cubic perovskite potassium tantalum oxide, uniaxial strain ε = +2% along [111] by PET-OMAD-S (machine-learned potential) (remark: without LO-TO splitting) → highest-frequency Γ mode without LO–TO splitting 529 1/cm [experiment: unstrained KTaO3 (cubic perovskite, Pm-3m): highest zone-centre phonon 838 cm⁻¹ (232 K, infrared reflectance)]
CaCd4Se4Te (Cm) by r²SCAN+D3(BJ) (remark: doubtful: it includes the strain energy of another functional's geometry) → ΔE_mix vs. I4/m Ca5Se4Te and I4/m Cd5Se4Te 5.988 meV/atom
CaPdSiN (P4/nmm) by TPSS → average volume per atom 15.8 Å3/atom
Ba2ScAuO4 (P4/mmm) by MACE-MPA-0 (machine-learned potential) → single-crystal elastic constant C44 12.94 GPa, polycrystalline Poisson's ratio ν (Hill average) 0.332
AgRh2Si (P4/mmm) by optPBE-vdW → formation energy from the elements -0.39 eV atom⁻¹
Rb2NaInF6 (I4/m) by BLYP+D3(BJ) (remark: doubtful) → formation energy from the elements -3.02 eV atom⁻¹
ordered SrAgP0.5As0.5 (Amm2) by PET-OMat-S (machine-learned potential) → average volume per atom 24.7 Å3/atom
Zn3GaAlS6 (R3m) by GAM (remark: doubtful: it includes the strain energy of another functional's geometry) → formation energy from the elements -0.50 eV atom⁻¹
PbPtS3Se (C2/m) by BLYP (remark: doubtful: it includes the strain energy of another functional's geometry) → formation energy from the elements -0.15 eV atom⁻¹
BaPbBiTaO6 (Cm) by HSE06 → formation energy from the elements -2.15 eV atom⁻¹
ReAlSi (I4mm) by PBEsol → calculated energy gap 0.24 eV
Ta3MoW4 (Cmmm) by r2SCAN → electrical resistivity at 300 K 4.5 uOhm cm
ordered Sn0.5Ge0.5Se2 (C2/m), (100) plane strained biaxially by +1.5%, remaining dimensions unchanged by r²SCAN+D3(BJ) → average nearest-neighbour interatomic distance 2.612 angstrom, minimum first-shell distance around Se 2.579 angstrom, longest Se bond length in the first coordination shell 2.715 angstrom
B2NP (Pmn21) by r²SCAN0 → calculated E_g (direct) 2.476 eV
NaAg3TiSe4 (P-43m) by PBEsol → formation energy from the elements -0.62 eV atom⁻¹
CdI2-type hafnium(IV) sulfide, uniaxial strain ε = +3.6% along [1-100] by r²SCAN+rVV10 → average volume per atom 22.7 Å3/atom